{"compound": "trigonal yttrium oxyfluoride", "system": "Si incorporated on the O sublattice", "method": "HSE06", "remark": "this charge state isn't settled", "Δr(Si) from the lattice site, q = +2 [Å]": 2.00}
{"compound": "rutile stannic oxide", "system": "Si incorporated on the O sublattice", "method": "r2SCAN", "Δr(Si) from the lattice site, q = +6 [Å]": 1.71, "dNN(Si–O) at q = +5 [Å]": 1.72, "Δr(Si) from the lattice site, q = +5 [Å]": 1.72, "Δr(Si) from the lattice site, q = +4 [Å]": 1.74}